Calculated properties

Compound  Symmetry  Case  measured  Theory  Calculated minimum vertical band gap [eV]
CsBSe3  P21/c  -  -  PBEsol  1.709
β-Y$_{2}$Si$_{2}$O$_{7}$  C2/m  +1% uniaxial deformation along [001]  -  HSE06@PBE  6.674
Cu2Se  Pn-3m  -  Cu2Se (fluorite, Fm-3m): band gap = 1.2 eV (300 K, direct, uncertain)  PBE+U  2.020
rhombohedral KNbO3  R3m  at 4 GPa  -  PBEsol  2.786
ferruccite (NaBF$_{4}$)  Cmcm  -  -  GW (G₀W₀@PBE)  12.76
Li$_{2}$Si$_{2}$O$_{5}$  Ccc2  biaxially strained by +3% in the (001) plane, cell otherwise fixed  -  HSE06@PBE  6.972
TeMoO6  P4/mbm  -  -  PBEsol  0.324
ordered PbZr$_{0.5}$Ti$_{0.5}$O$_{3}$  P4/mmm  -  -  HSE06  3.349